InGaZnO4 (indium gallium zinc oxide) (P2/m), native O interstitial next to a native O interstitial, Ga and Zn ordered in rows, charge -2, on the O site with 2 Ga at 1.89 to 1.90 Å and 2 Zn at 1.99 to 2.34 Å, atom: Zn with 6 O at 1.98 to 2.48 Å, 2.1 Å from the defect
functional: HSE06 ΔSCF on r2SCAN geometries
remark: such values missed their lab check, which had only other elements
Zn 2p core-level binding energy shift from the defect-free crystal: -0.93 eV